YPd3/diamond(001) interface | r²SCAN with HSE06 band edges (remark: this method failed its lab check) | n-type SBH 3.95 eV | p-type SBH 1.34 eV
monoclinic Pd5B2(201)/rhombohedral TeO3(10-11) | r²SCAN+rVV10 with HSE06 band edges (remark: this method failed a lab check: a barrier's change between two metals on one substrate) | n-type SBH -0.22 eV | p-type SBH 3.36 eV
AuGa/β-Ga2O3(001) interface | r²SCAN with HSE06 band edges (remark: this method failed its lab check) | n-type SBH 1.10 eV | p-type SBH 3.08 eV
Gd/GaN(0001) interface | r²SCAN with HSE06 band edges (remark: this method failed its lab check; 4f levels left out) | n-type SBH 1.19 eV | p-type SBH 1.97 eV
orthorhombic Co2Si(100)/orthorhombic Ca2GeO4(100) | r²SCAN+rVV10 with HSE06 band edges (remark: this method failed a lab check: a barrier's change between two metals on one substrate) | n-type SBH 1.57 eV | p-type SBH 3.89 eV
LaGe/SiGe(001) interface | r²SCAN with HSE06 band edges | n-type SBH 0.44 eV | p-type SBH 0.60 eV
Hf2Pd/ZnO(0001) interface | r²SCAN with HSE06 band edges (remark: this method failed its lab check) | n-type SBH 0.14 eV | p-type SBH 2.36 eV
HfSn/SiGe(001) interface | r²SCAN with HSE06 band edges (remark: this method failed its lab check) | n-type SBH 0.54 eV | p-type SBH 0.50 eV
Au on Ge(111) | r²SCAN with HSE06 band edges | n-type SBH 0.64 eV | p-type SBH 0.01 eV [experimental value: Au on Ge: Schottky barrier for electrons = 0.59 eV (300 K, n-type; average where reported values spread), Schottky barrier for holes = 0.07 eV (interface Fermi level relative to valence-band maximum)]
cubic ScAl3(111)/hexagonal WSe2(0001) | r²SCAN+rVV10 with HSE06 band edges (remark: this method failed a lab check: a barrier's change between two metals on one substrate) | n-type SBH 0.61 eV | p-type SBH 0.81 eV
tetragonal Mo3B2(100)/tetragonal MnF2(101) | r²SCAN+rVV10 with HSE06 band edges (remark: this method failed a lab check: a barrier's change between two metals on one substrate) | n-type SBH 2.11 eV | p-type SBH 2.71 eV
YPd3 on Si(111) | r²SCAN with HSE06 band edges (remark: this method failed its lab check) | n-type SBH 0.55 eV | p-type SBH 0.57 eV
RhBi/InAlAs2(001) interface | r²SCAN with HSE06 band edges (remark: this method failed its lab check) | n-type SBH 0.64 eV | p-type SBH 0.72 eV
Ta5Si3/Si(111) interface, with S segregation | r²SCAN with HSE06 band edges (remark: this method failed its lab check) | n-type SBH 0.29 eV | p-type SBH 0.83 eV
hexagonal Ti2InN(0001)/hexagonal MoTe2(0001) | r²SCAN+rVV10 with HSE06 band edges (remark: this method failed a lab check: a barrier's change between two metals on one substrate) | n-type SBH 0.42 eV | p-type SBH 0.78 eV
cubic Au(100)/trigonal SrZn2P2(0001) | r²SCAN+rVV10 with HSE06 band edges (remark: this method failed a lab check: a barrier's change between two metals on one substrate) | n-type SBH 0.82 eV | p-type SBH 0.62 eV